First-principles data

1. Fe2CoZn (space group P4/mmm): GGA-PBE density of states N(E) averaged over approximately EF ± 0.2 eV 0.555 states/eV per atom, Fermi velocity averaged over the Fermi surface 3.490 10⁵ m/s, spin polarization ratio near the Fermi energy -57.69 %, modulus of rigidity (Hill average) 69.05 GPa, modulus of elasticity (Hill average) 182.0 GPa, elastic tensor component C11 201.6 GPa
2. VW4Si10 (space group I4/mmm), at 6 GPa: GGA-PBE unit-cell edge length a 3.179 Å, lattice parameter c 38.98 Å, mass per unit volume 8.996 g/cm3, average nearest-neighbor distance 2.562 Å, shortest W nearest-neighbour distance 2.587 Å, maximum distance from W to its first-shell neighbors 2.645 Å